## KAmHP₃O₁₀ (space group P-1)
r2SCAN meta-GGA results
magnetic polarization J: 0.32 T

## Cs₄IO₅ (space group I4)
r2SCAN+rVV10 results
magnetic polarization J: 0.051 T

## YbCd₃O₄ (space group Cmmm)
r2SCAN meta-GGA results
magnetic polarization J: 0.045 T
Fermi-level spin polarization: -90 %

## AgGa₃Cr₈Se₁₆ (space group P-4m2)
r2SCAN meta-GGA results
magnetic polarization J: 0.49 T
Fermi-level spin polarization: 76 %

## CrMnRhGe (space group F-43m)
r2SCAN meta-GGA results
magnetic polarization J: 0.33 T
Fermi-level spin polarization: -48 %

## Ba₄SrAg (space group P2₁/m)
r2SCAN meta-GGA results
magnetic polarization J: 0.030 T
Fermi-level spin polarization: 14 %

## TiCrPt₆ (space group P4/mmm)
r2SCAN meta-GGA results
magnetic polarization J: 0.32 T
Fermi-level spin polarization: 36 %

## Cs₂Pu₃O₈(TeO₃)₂ (space group P-1)
r2SCAN+U results
magnetic polarization J: 0.17 T

## La5Ga3 (space group I4/mcm)
r2SCAN meta-GGA results
magnetic polarization J: 0.076 T
Fermi-level spin polarization: 6 %

## Co₂Pd₃ (space group R-3m)
r2SCAN meta-GGA results
magnetic polarization J: 0.83 T
Fermi-level spin polarization: -66 %

## Ba₃Ca₂Mg₃ (space group Immm)
r2SCAN meta-GGA results
magnetic polarization J: 0.003 T
Fermi-level spin polarization: 23 %

## Rb3CaCe3Se8 (space group R-3m)
r2SCAN+rVV10 results
magnetic polarization J: 0.023 T
Fermi-level spin polarization: 100 %

## MnIr₅ (space group Cmmm)
r2SCAN meta-GGA results
magnetic polarization J: 0.29 T
Fermi-level spin polarization: 20 %

## epsilon′-iron(I) hydride
r2SCAN meta-GGA results
magnetic polarization J: 2.20 T
Fermi-level spin polarization: -66 %
experimental value: FeH (ε' (double hcp), P63/mmc): saturation moment per atom 1.1 μB (0 K, approximate, x about 1)

## TiCoNiRh (space group Pmmm)
r2SCAN meta-GGA results
magnetic polarization J: 0.39 T
Fermi-level spin polarization: -54 %

## CeYSe3 (space group Cmcm)
r2SCAN+rVV10 results
magnetic polarization J: 0.086 T

## Zr₂MnNi₉ (space group P4/mmm)
r2SCAN meta-GGA results
magnetic polarization J: 0.44 T
Fermi-level spin polarization: -22 %

## Ce₂U₂O₇ (space group Fd-3m)
r2SCAN+U results
magnetic polarization J: 0.40 T

## Y₄IrAl₃ (space group Pmm2)
r2SCAN meta-GGA results
magnetic polarization J: 0.027 T
Fermi-level spin polarization: 5 %

## LaMg₂InGe (space group I4mm)
r2SCAN meta-GGA results
magnetic polarization J: 0.038 T
Fermi-level spin polarization: 0.0 %

## Ta₂V₁₁ (space group R-3m)
r2SCAN meta-GGA results
magnetic polarization J: 0.016 T
Fermi-level spin polarization: 7 %

## Sr₂CaBiO₆ (space group R-3)
r2SCAN meta-GGA results
magnetic polarization J: 0.077 T
Fermi-level spin polarization: -100 %

## Cs₂Pt₃PaO₁₂ (space group R-3m)
r2SCAN meta-GGA results
magnetic polarization J: 0.15 T
Fermi-level spin polarization: -32 %

## NbMn₃Pd₁₂ (space group P4/mmm)
r2SCAN meta-GGA results
magnetic polarization J: 0.69 T
Fermi-level spin polarization: -38 %

## FrPu₂Cl₆ (space group C2/m)
r2SCAN+rVV10 results
magnetic polarization J: 0.38 T

## Ba₈Sr₆Ni (space group R-3)
r2SCAN meta-GGA results
magnetic polarization J: 0.018 T
Fermi-level spin polarization: 24 %

## Sc₆NiIn₂ (space group P-62m)
r2SCAN meta-GGA results
magnetic polarization J: 0.19 T
Fermi-level spin polarization: 69 %

## UBrF₂ (space group Cmcm)
r2SCAN+U results
magnetic polarization J: 0.44 T

## Rb2CePu2S6 (space group C2/m)
r2SCAN+rVV10 results
magnetic polarization J: 0.35 T
Fermi-level spin polarization: 100 %

## C₂H₈Cl₂CoN₄S₂ (space group Cc)
r2SCAN+rVV10 results
magnetic polarization J: 0.15 T

## Fe6Ni5Pd (space group Cmmm)
r2SCAN meta-GGA results
magnetic polarization J: 1.76 T
Fermi-level spin polarization: -49 %

## CoMnSe₂ (space group P-4m2)
r2SCAN+rVV10 results
magnetic polarization J: 0.27 T
Fermi-level spin polarization: 100 %